Calculated properties

gaseous CH3CH2CH2CH2NH by ωB97M-V//ωB97X-D3(BJ) (remark: not checked against measurements) => adiabatic electron affinity (AEA) 0.61 eV
gaseous ZnEt(NHMe), name: ethyl(methylamido)zinc by CCSD(T)//ωB97X-D3(BJ) (remark: not checked against measurements; the ion is at best metastable) => adiabatic electron affinity (AEA) -0.39 eV, first VDE of the corresponding monoanion 0.42 eV